First-principles data

r2SCAN gives the (101) surface of Cu2InAlSe4 in I-4 (ending in Cu over Se and Cu, from the bulk band edges) a conduction band minimum below the vacuum level of 4.45 eV. r2SCAN with HSE06 band edges gives the point defect H(i) in AsNa3S3 in No. 198 (in the growth limit that most favours this defect) a defect formation enthalpy with the Fermi energy at midgap of 1.59 eV. r2SCAN+rVV10 gives the Bi–In exchange defect in BiInSe in No. 62 (charge: 0) a formation energy of a close antisite pair of 2.38 eV. r2SCAN predicts that a dilute As solute in Ti5Si3 in P63/mcm (remark: it replaces Si; with a chemical potential of -2.13 eV for the replaced atom) has a heat of solution ΔH_sol from the pure element of -2.73 eV. r2SCAN predicts that BiFeIrO6 in No. 163 has an average volume per atom of 11.6 Å^3/atom. HSE06 predicts that a statistically disordered mixed crystal of Ag2.25Cu0.75PS4 in No. 31 has a calculated band gap with SOC of 2.26 eV and a calculated bandgap bowing coefficient b of -0.01 eV. r2SCAN gives the (011) surface of BaCuScS3 in Cmcm (ending in Cu over 2 S) a surface energy of 0.58 J/m^2. DD-RSH-CAM gives Al on Li's site in K2LiAlH6 in R-3m (remark: further charges may be stable) an E(2+/0) - E_VBM of 3.59 eV and an E_CBM - E(2+/0) of 1.57 eV. r2SCAN with HSE06 band edges predicts that the point defect P(Si) in anorthite (Al2CaO8Si2) in No. 2 (most favourable growth environment for this defect, position 2i, (x, y, z) = (0.48, 0.75, 0.95)) has a ΔEf(q = +1) with the Fermi energy at the VBM of -3.54 eV and a ΔEf(q = -1) with the Fermi energy at the VBM of 8.02 eV. r2SCAN with HSE06 band edges predicts that the point defect O(i) in monoclinic LaO4V (remark: further charges may be stable) has an E(2+/+) - E_VBM of 0.79 eV, an E_CBM - E(2+/+) of 4.36 eV, an E(+/0) - E_VBM of 0.92 eV, an E_CBM - E(+/0) of 4.23 eV, an E(0/2-) - E_VBM of 2.99 eV and an E_CBM - E(0/2-) of 2.16 eV. r2SCAN gives Al3Ho2Si2 (010) in No. 12 (terminated by Al3Ho2Si2 over Al3Ho2Si2) a shift of the outer Si atoms toward the vacuum, relative to the slab midplane of 0.14 Å and a shift of the outer Ho atoms toward the vacuum, relative to the slab midplane of 0.01 Å. r2SCAN with HSE06 band edges gives interstitial Se in LaCuSe2 in P21/c (in the growth that favours it most) (remark: further charges may be stable) a defect formation enthalpy with the Fermi energy at midgap of 1.53 eV. r2SCAN predicts that Al6AuDy2Si4 (10-14) in No. 166 (terminated by Si over DyAl2) has a shift of the outer Si atoms toward the vacuum, relative to the slab midplane of -0.06 Å. r2SCAN with HSE06 band edges predicts that the point defect Y(Ba) in Ba2Si in No. 62 (Wyckoff position 4c at (0.15, 0.25, 0.58), growth conditions giving the defect its lowest formation energy) (remark: further charges may be stable) has a defect formation enthalpy with the Fermi energy at midgap of -0.01 eV. DD-RSH-CAM predicts that the point defect V(O) in BaCaGa4O8 in No. 44 (Wyckoff 4d, x = 0, y = 0.33, z = 0.08) (remark: further charges may be stable) has an E(2+/0) - E_VBM of 4.12 eV and an E_CBM - E(2+/0) of 2.66 eV. r2SCAN gives the La(Al)–V(Al) center in corundum (Al2O3) (remark: La_Al–v_Al(+2) can rearrange into a lower defect; the host may rearrange around La_Al–v_Al(+2); La_Al–v_Al(0) can rearrange into a lower defect; the host may rearrange around La_Al–v_Al(0); La_Al–v_Al can rearrange into a lower defect) an E(2+/0) - E_VBM of -0.14 eV.